Q: What does transition-state theory on ωB97M-V//r²SCAN+rVV10 give for the reaction O-H* + (O)2ZrCl2* → (O)3ZrCl* + HCl (later ligand exchange; following O-H* + ZrCl4 → O-ZrCl3* + HCl and then O-H* + O-ZrCl3* → (O)2ZrCl2* + HCl; the grafted Zr is bonded to two O and one OH of the surface) on amorphous SiO2 surface with an OH density of 4.1 nm⁻² (1.45 nm² cell) (remark: r2SCAN+rVV10 missed its lab check on barriers; one patch of a glass that a learned potential made; the products lie above the transition state)?
A: The lg(k/s⁻¹) at 100 °C is 2.0, the lg(k/s⁻¹) at 200 °C is 4.4, the lg(k/s⁻¹) at 300 °C is 6.0 and the lg(k/s⁻¹) at 400 °C is 7.1.

Task: estimate the transition-state theory on ωB97M-V//r²SCAN+rVV10 result for the reaction AsHC(CH3)3* → AsH2* + CH2C(CH3)2(g) (β-hydride elimination; the group's β H atom goes to the As atom that bore the alkyl) at the two atoms of one dimer (Ge-AsHC(CH3)3 and Ge-H) on otherwise H-covered Si(001)-2×1, with its top layer of Ge (2.36 nm² cell) (remark: not checked against measurements; a lower path may exist; a structure isn't fully relaxed).
Answer: lg(k/s⁻¹) at 400 °C -5.6, lg(k/s⁻¹) at 600 °C -1.1, lg(k/s⁻¹) at 800 °C 1.8 and lg(k/s⁻¹) at 1000 °C 3.7

Q: What does transition-state theory on HSE06-D3(BJ)//r²SCAN+rVV10 give for the reaction Al(CH3)3(g) → Al(CH3)2* + CH3* (dissociative adsorption; Al(CH3)2 goes to the As atom and CH3 to the Ga atom) at two bonded surface atoms (bare Ga and bare As) on clean GaAs (110) facet (1.35 nm² cell) (remark: r2SCAN+rVV10 missed its lab check on barriers)?
A: The log10 k (s⁻¹) for barrier crossing from the adsorbed state, 400 °C is 10.8, the log10 k (s⁻¹) for barrier crossing from the adsorbed state, 550 °C is 11.2 and the log10 k (s⁻¹) for barrier crossing from the adsorbed state, 700 °C is 11.4.

Task: estimate the transition-state theory on RPBE//r²SCAN+rVV10 result for the reaction P (adatom) + Si (top layer) → P (top layer) + Si (adatom) (an adatom's exchange into the top layer) on clean Si(001)-2×1, strained by −3.0% in its plane (2.22 nm² cell) (remark: not checked against measurements).
Answer: lg(k/s⁻¹) at 400 °C 6.1, lg(k/s⁻¹) at 600 °C 7.7, lg(k/s⁻¹) at 800 °C 8.7 and lg(k/s⁻¹) at 1000 °C 9.4

Q: What does transition-state theory on HSE06-D3(BJ)//r²SCAN+rVV10 give for the reaction C (second layer) + Si (top layer) → C (top layer) + Si (second layer) (direct exchange between the top two layers; the two bonded atoms swap places directly, with no adatom or vacancy to help) on Si(001)-(2×1):H at an in-plane strain of −1.5% (2.29 nm² cell) (remark: not checked against measurements; a spin crossing wasn't calculated; a structure isn't fully relaxed; its electronic state is in doubt)?
A: The lg(k/s⁻¹) at 400 °C is -9.7, the lg(k/s⁻¹) at 600 °C is -4.3, the lg(k/s⁻¹) at 800 °C is -0.9 and the lg(k/s⁻¹) at 1000 °C is 1.4.

Task: estimate the transition-state theory on r²SCAN+rVV10 result for the reaction SiH2Cl* → SiHCl* + H* (decomposition of an adsorbed fragment; the group's H moves to a surface Si atom that is three or more bonds from its site, and its Si atom bonds to a surface Si atom that is two bonds from its site) at the two atoms of one dimer (Si-SiH2Cl and Si-Cl) on otherwise clean Si(001)-2×1 (2.36 nm² cell) (remark: this method missed its lab check on barriers; a bare dimer is flat rather than buckled in some state; a spin crossing wasn't calculated).
Answer: lg(k/s⁻¹) at 400 °C 6.6, lg(k/s⁻¹) at 600 °C 8.0, lg(k/s⁻¹) at 800 °C 8.9 and lg(k/s⁻¹) at 1000 °C 9.6

Task: estimate the transition-state theory on rev-vdW-DF2//r²SCAN+rVV10 result for the reaction O-H* + AlEt3 → O-AlEt2* + C2H6 (first ligand exchange) on hydroxylated α-Al2O3(0001), with 15.3 bridging OH per nm² (1.37 nm² cell) (remark: r2SCAN+rVV10 missed its lab check on barriers; a higher saddle may lie on the way).
Answer: log10 k (s⁻¹) for barrier crossing from the adsorbed state, 100 °C 5.4, log10 k (s⁻¹) for barrier crossing from the adsorbed state, 200 °C 6.9, log10 k (s⁻¹) for barrier crossing from the adsorbed state, 300 °C 7.9 and log10 k (s⁻¹) for barrier crossing from the adsorbed state, 400 °C 8.6

Q: What does transition-state theory on rev-vdW-DF2//r²SCAN+rVV10 give for the reaction O-GaMe2* + H2O → O-GaMe(OH)* + CH4 (co-reactant's ligand exchange; following O-H* + GaMe3 → O-GaMe2* + CH4; the grafted Ga is bonded to one O and one OH of the surface) on hydroxylated wurtzite ZnO(0001), with 5.6 bridging OH per nm² (1.08 nm² cell) (remark: r2SCAN+rVV10 missed its lab check on barriers; the barrier may be largely the molecule's release from another site; the polar slab has an unscreened field)?
A: The log10 k (s⁻¹) for barrier crossing from the adsorbed state, 400 °C is 4.6.

Task: estimate the transition-state theory on RPBE//r²SCAN+rVV10 result for the reaction H* + H* → H2(g) (recombinative desorption) at the two atoms of one dimer (In-H and P-H) on otherwise clean (2×4)-reconstructed (001) surface of InP with mixed dimers (2.77 nm² cell) (remark: r2SCAN+rVV10 missed its lab check on barriers).
Answer: lg(k/s⁻¹) at 400 °C 3.8, lg(k/s⁻¹) at 550 °C 5.5 and lg(k/s⁻¹) at 700 °C 6.7

Q: What does transition-state theory on RPBE//r²SCAN+rVV10 give for the etch step (*Ge)2(*GeBr)GeBr → the surface without it + GeBr2(g) (GeBr2 leaving, with its neighbour's Br) on germanium (100)-(2×1) with a single bromine on each dimer atom (1.28 nm² cell) (remark: r2SCAN+rVV10 missed its lab check on barriers; for the first to leave a perfect terrace; the products lie above the transition state)?
A: The log10[k(25 °C)/s⁻¹] for crossing the barrier is -16.8, the log10[k(250 °C)/s⁻¹] for crossing the barrier is -3.2 and the log10[k(600 °C)/s⁻¹] for crossing the barrier is 4.1.

Q: What does transition-state theory on HSE06-D3(BJ)//r²SCAN+rVV10 give for the reaction O-H* + TaCl5 → O-TaCl4* + HCl (first ligand exchange) on amorphous Ta2O5 surface with an OH density of 4.7 nm⁻² (1.27 nm² cell) (remark: r2SCAN+rVV10 missed its lab check on barriers; one patch of a glass that a learned potential made; other bonds change too; the products lie above the transition state)?
A: The log10 k (s⁻¹) for barrier crossing from the adsorbed state, 100 °C is 7.9, the log10 k (s⁻¹) for barrier crossing from the adsorbed state, 200 °C is 9.1, the log10 k (s⁻¹) for barrier crossing from the adsorbed state, 300 °C is 9.9 and the log10 k (s⁻¹) for barrier crossing from the adsorbed state, 400 °C is 10.5.

Task: estimate the transition-state theory on HSE06-D3(BJ)//r²SCAN+rVV10 result for the reaction HfCl4 → HfCl3* + Cl* (dissociative adsorption) on monolayer h-BN (1.35 nm² cell) (remark: r2SCAN+rVV10 missed its lab check on barriers; the saddle may be that of another motion).
Answer: log10 k for the surface reaction of the adsorbed reactant (k in s⁻¹, 300 °C) -12.7 and log10 k for the surface reaction of the adsorbed reactant (k in s⁻¹, 400 °C) -9.1